DFT results

* HfFeIrGa (space group F-43m, #216), at 600 K: r²SCAN lattice thermal conductivity 5.5 W/(m K), isotopically pure lattice thermal conductivity 5.6 W/(m K), lattice thermal conductivity in 100 nm grains 4.3 W/(m K), lattice thermal diffusivity 2.0 mm²/s, isochoric heat capacity 2.79 MJ/(m³ K), heat capacity weighted anharmonic linewidth percent of frequency 1.1
* Ag2BeGeS4 (space group I-4, #82), n-type conduction: HSE06 + SOC highest power factor over relaxation time (300 K) 5.0 ×10¹⁰ W/(m K² s), highest power factor over relaxation time (600 K) 15 ×10¹⁰ W/(m K² s), highest power factor over relaxation time (900 K) 25 ×10¹⁰ W/(m K² s)
* rock-salt LaAs, n-type conduction: r2SCAN + SOC (remark: The undoped crystal's own electrons and holes change the coefficient by 10 μV/K or more up to 10¹⁹ per cm³ at 300 K, up to 10²⁰ at 600 K and up to 10²⁰ at 900 K, and the second set's often at heavier doping and lower temperature too. Those values hang on the overlap, and on giving electrons and holes the same relaxation time. r2SCAN can close a real gap. HSE06 gives these bands no gap) Seebeck coefficient at 600 K (doping 1e+18 per cm³) -60 μV/K, Seebeck coefficient at 600 K (doping 1e+19 per cm³) -73 μV/K, Seebeck coefficient at 600 K (doping 1e+20 per cm³) -110 μV/K, Seebeck coefficient at 600 K (doping 1e+21 per cm³) -44 μV/K
* Zn3Ga2Se6 (space group R3, #146): r²SCAN powder d 17.4 pm/V, largest d with pump and harmonic polarised alike 39.2 pm/V, Miller ratio 0.106 pm/V
* MgCd2Se2S (space group Cmc21, #36): r2SCAN+rVV10 energy above hull 42 meV/atom, cohesive energy 3.17 eV/atom, density 4.61 g/cm³
* BaMg(CO3)2 (space group R-3c): r²SCAN isochoric specific heat at 298 K 0.562 J/(g K)
* Sr2AgF8 (space group Immm, #71): r²SCAN isochoric specific heat at 298 K 0.555 J/(g K)
* HgGeS (space group P3m1, #156): r2SCAN + SOC (remark: The undoped crystal's own electrons and holes change the coefficient by 10 μV/K or more up to 10¹⁸ per cm³ at 600 K and up to 10¹⁹ at 900 K, and the second set's often at heavier doping and lower temperature too. Those values hang on the gap, and on giving electrons and holes the same relaxation time. r2SCAN usually makes a gap too narrow. HSE06 gives these bands a gap of 0.94 eV) undoped Seebeck coefficient with scattering by density of states (600 K) -574 μV/K, undoped Seebeck coefficient with scattering by density of states (900 K) -395 μV/K